Computed values

At the r2SCAN+rVV10 level, the (001) surface of Sr2ScGeSe5 [Cmc21] (ending in half a plane of Sr over Se and Sr and, on the other side, ending in half a plane of Sr over Se and Ge) shows a mean E_surf of 0.73 J/m² and a mean direction-averaged surface stress (tensile positive) of 1.5 N/m.
According to r²SCAN, the (100) surface of Sr2AlSbO6 [Fm-3m] (ending in AlSbO4 over Sr2O2 and, on the other side, ending in Sr2O2 over AlSbO4) has a mean E_surf of 1.41 J/m², an energy of occupied surface states above the valence band maximum of 0.48 eV, a bulk CBM minus lowest unoccupied surface-state energy of 1.47 eV and a mean direction-averaged surface stress (tensile positive) of 2.7 N/m.
At the r²SCAN level, the (10-10) surface of YbAl2Ge2 [P-3m1] (ending in Yb over AlGe and, on the other side, ending in AlGe over AlGe) shows a mean E_surf of 1.14 J/m² and a mean direction-averaged surface stress (tensile positive) of 0.7 N/m.
At the r²SCAN level, the Al8Mn4Ca (101) surface [No. 139] (terminated by Al over Mn2Al2 and, on the other side, terminated by Al over CaMn2Al2) shows a mean E_surf of 1.47 J/m² and a mean direction-averaged surface stress (tensile positive) of 0.0 N/m.
At the r²SCAN level, the Ir3S8 (10-11) surface [No. 148] (terminated by S over S and 2 Ir and, on the other side, terminated by 2 S over Ir) shows a mean E_surf of 0.94 J/m² and a mean direction-averaged surface stress (tensile positive) of 2.1 N/m.
At the r²SCAN level, the ordered In0.25Al0.75As (100) surface [No. 215] (terminated by In (out of InAl) over 2 As and, on the other side, terminated by Al (out of InAl) over 2 As) shows a mean E_surf of 1.03 J/m², a bulk CBM minus lowest unoccupied surface-state energy of 0.64 eV and a mean direction-averaged surface stress (tensile positive) of 0.0 N/m.
According to r2SCAN+rVV10, the (01-1) surface of SeS [P1] (ending in S over half a plane of Se and SeS and, on the other side, ending in S over half a plane of Se and Se) has a mean E_surf of 0.21 J/m² and a mean direction-averaged surface stress (tensile positive) of 0.1 N/m.
According to r²SCAN, the ordered Sr0.8Ca0.2O (110) surface [No. 87] (terminated by SrO over CaO and, on the other side, terminated by SrO over SrO) has a mean E_surf of 0.95 J/m², an energy of occupied surface states above the valence band maximum of 0.29 eV, a bulk CBM minus lowest unoccupied surface-state energy of 0.83 eV and a mean direction-averaged surface stress (tensile positive) of 0.8 N/m.
According to r²SCAN, the (20-3) surface of PtSi3P2 [P1] (ending in SiP over PtSi2P and, on the other side, ending in PtSi2P over SiP) has a mean E_surf of 1.57 J/m² and a mean direction-averaged surface stress (tensile positive) of 0.2 N/m.
At the r²SCAN level, the ilmenite silver bismuthate (10-11) surface (terminated by Ag over O and, on the other side, terminated by O over Bi) shows a mean E_surf of 0.73 J/m² and a mean direction-averaged surface stress (tensile positive) of 0.4 N/m.
According to r²SCAN, the (100) surface of Sr2PdAuIn4 [Amm2] (ending in half a plane of In over In and SrPd and, on the other side, ending in half a plane of In over SrAu) has a mean E_surf of 0.87 J/m² and a mean direction-averaged surface stress (tensile positive) of 0.8 N/m.
At the r²SCAN level, the TlMgY (10-10) surface [No. 189] (terminated by Tl over Y and, on the other side, terminated by Mg over TlMgY) shows a mean E_surf of 1.18 J/m² and a mean direction-averaged surface stress (tensile positive) of 0.7 N/m.
According to r²SCAN, the Ga2Au2HfSc (10-10) surface [No. 187] (terminated by 2 Ga over ScHf and, on the other side, terminated by 2 Au over ScHf) has a mean E_surf of 1.89 J/m² and a mean direction-averaged surface stress (tensile positive) of 3.1 N/m.
At the r²SCAN level, the (0001) surface of Zr5In2C3 [R-3m] (ending in Zr over C and, on the other side, ending in In over Zr and C) shows a mean E_surf of 1.70 J/m² and a mean direction-averaged surface stress (tensile positive) of 1.9 N/m.
According to r2SCAN+rVV10, the SnCuAg2Se4 (101) surface [No. 82] (terminated by Se over Cu, Se and Sn and, on the other side, terminated by Ag over Se) has a mean E_surf of 0.47 J/m² and a mean direction-averaged surface stress (tensile positive) of 0.1 N/m.
At the r²SCAN level, the Ni3CoSi4 (100) surface [No. 11] (terminated by half a plane of Si over Si and CoNi and, on the other side, terminated by half a plane of Si over 2 Ni) shows a mean E_surf of 2.49 J/m² and a mean direction-averaged surface stress (tensile positive) of 2.4 N/m.
According to r²SCAN, the (011) surface of Ba2Pt2Ag [Immm] (ending in Ag over Pt and, on the other side, ending in Pt over Ba) has a mean E_surf of 0.61 J/m² and a mean direction-averaged surface stress (tensile positive) of 0.7 N/m.
According to r²SCAN, the Zn3PdTi8 (100) surface [No. 123] (terminated by Ti4PdZn over Ti4Zn2 and, on the other side, terminated by Ti4Zn2 over Ti4PdZn) has a mean E_surf of 2.17 J/m² and a mean direction-averaged surface stress (tensile positive) of 2.8 N/m.
At the r2SCAN+rVV10 level, the (001) surface of InSn2Sb [I-42d] (ending in half a plane of Sn over InSb) shows a mean E_surf of 0.63 J/m² and a mean direction-averaged surface stress (tensile positive) of 0.8 N/m.
At the r²SCAN level, the NiSi3P2 (-112) surface [No. 1] (terminated by 2 Si over Si and, on the other side, terminated by SiP over P) shows a mean E_surf of 1.12 J/m² and a mean direction-averaged surface stress (tensile positive) of 0.4 N/m.
According to r²SCAN, the Ti3Sc5N8 (01-12) surface [No. 166] (terminated by Sc2Ti2N4 over Sc3TiN4 and, on the other side, terminated by Sc3TiN4 over Sc2Ti2N4) has a mean E_surf of 1.42 J/m² and a mean direction-averaged surface stress (tensile positive) of 3.4 N/m.
According to r²SCAN, the Ta2ZrC (110) surface [No. 65] (terminated by Zr over Ta and, on the other side, terminated by Ta over C) has a mean E_surf of 2.71 J/m² and a mean direction-averaged surface stress (tensile positive) of 1.7 N/m.
According to r2SCAN+rVV10, the AlAgTeSe (110) surface [No. 9] (terminated by Ag over Te and, on the other side, terminated by Te over Al) has a mean E_surf of 0.47 J/m² and a mean direction-averaged surface stress (tensile positive) of 0.4 N/m.
According to r2SCAN+rVV10, the Y3SbTe2 (011) surface [No. 71] (terminated by half a plane of Te over Y and Te and, on the other side, terminated by half a plane of Te over Y and Sb) has a mean E_surf of 0.93 J/m² and a mean direction-averaged surface stress (tensile positive) of 1.0 N/m.
At the r²SCAN level, the (10-11) surface of HfZrN [P3m1] (ending in Zr over N and, on the other side, ending in Hf over N) shows a mean E_surf of 1.66 J/m² and a mean direction-averaged surface stress (tensile positive) of 2.1 N/m.
At the r²SCAN level, the (001) surface of α-FeP4 [P21/c] (ending in 2 P over Fe and, on the other side, ending in P over 2 P and P) shows a mean E_surf of 1.70 J/m² and a mean direction-averaged surface stress (tensile positive) of 1.6 N/m.
According to r2SCAN+rVV10, the (001) facet of thallium lead iodide (TlPbI3) [No. 63] (terminated by TlI over I and, on the other side, terminated by I over Pb) has a mean E_surf of 0.22 J/m² and a mean direction-averaged surface stress (tensile positive) of -0.1 N/m.
According to r2SCAN+U, the quadruple perovskite Fe4Cu3YO12 (211) surface [No. 204] (terminated by YFeO2 (out of YCuFe2O2) over O and O and, on the other side, terminated by O over CuFe (out of YCuFe2O2), O, O, O and Cu2Fe2O2) has a mean E_surf of 1.43 J/m², an energy of occupied surface states above the valence band maximum of 0.28 eV, a bulk CBM minus lowest unoccupied surface-state energy of 0.44 eV and a mean direction-averaged surface stress (tensile positive) of 0.7 N/m.
According to r²SCAN, the C15 Pt2Nd (111) surface (terminated by Pt over Nd and, on the other side, terminated by Nd over 3 Pt) has a mean E_surf of 1.65 J/m² and a mean direction-averaged surface stress (tensile positive) of 2.8 N/m.
According to r²SCAN, the Al2MnCr2Mo (101) surface [No. 99] (terminated by CrMn over 2 Al and, on the other side, terminated by MoCr over 2 Al) has a mean E_surf of 2.19 J/m² and a mean direction-averaged surface stress (tensile positive) of 1.2 N/m.
At the r²SCAN level, the CrAg3F7 (110) surface [No. 8] (terminated by AgF over F, Ag and F and, on the other side, terminated by F over Ag) shows a mean E_surf of 0.43 J/m² and a mean direction-averaged surface stress (tensile positive) of 0.2 N/m.
According to r²SCAN, the Al3ZnCa2 (001) surface [No. 8] (terminated by CaAl over Al and, on the other side, terminated by Ca over Zn) has a mean E_surf of 0.74 J/m² and a mean direction-averaged surface stress (tensile positive) of 0.0 N/m.